Computed values

Lu2O3 (space group R-3c) / HSE / magnetization M 0.00 μB per atom
Mg2Cd2TeS3 (space group Pmn2_1) / r²SCAN+rVV10 / magnetization M 0.00 μB per atom
AgTa3V2O13 (space group C2) / r²SCAN+rVV10 / magnetization M 0.00 μB per atom
Mg3HfSn4I18 (space group C2) / HSE / magnetization M 0.00 μB per atom
HgBe3I6 (space group R-3) / r²SCAN+rVV10 / magnetization M 0.00 μB per atom
Fe3Co3As (space group R-3m) / GGA-PBEsol / magnetization M 1.80 μB per atom
Ba6HfO8 (space group Fm-3m) / r²SCAN / magnetization M 0.00 μB per atom
K3Cu2Au11 (space group P2_1/m) / r²SCAN / magnetization M 0.00 μB per atom
LiMgCd3Zn3InS9 (space group Pm) / r²SCAN+rVV10 / magnetization M 0.00 μB per atom
Lu12BiTa3O28 (space group P2) / r²SCANh / magnetization M 0.00 μB per atom
RbSc4As2Te3 (space group P-6m2) / r²SCAN / magnetization M 0.00 μB per atom
NH4AgZn2F6 (space group Pmn2_1) / r²SCAN / magnetization M 0.00 μB per atom
Hf5Ga2B8 (space group P-6m2) / r²SCAN / magnetization M 0.00 μB per atom
Mn10RhPd33I2 (space group Amm2) / r²SCAN (remark: the magnetic order is undecided) / magnetization M 0.04 μB per atom
MnZnGe (space group Amm2) / r²SCAN / magnetization M 0.00 μB per atom
Ti17Ir18Sn (space group P4/mmm) / r²SCAN / magnetization M 0.00 μB per atom
La2HfN3 (space group P-3m1) / r²SCAN / magnetization M 0.00 μB per atom
TiV2ZnC2 (space group P63/mmc) / r²SCAN / magnetization M 0.00 μB per atom
LiRh8CuIn10 (space group P4/m) / r²SCAN+rVV10 / magnetization M 0.00 μB per atom
K2PtC2 (space group P-3m1) / r²SCAN / magnetization M 0.00 μB per atom
Pd5AlSi (space group P4/mmm) / r²SCAN / magnetization M 0.00 μB per atom
Cs2HfO3 (space group Cmce) / HSE / magnetization M 0.00 μB per atom
LaI2Cl (space group I4/m) / r²SCAN / magnetization M 0.00 μB per atom
CaScHf2ON3 (space group P4/nmm) / GGA-PBEsol / magnetization M 0.00 μB per atom